InGaNAs in Pm
functional: GGA-PBEsol
ΔE$_f$: 0.04 eV/atom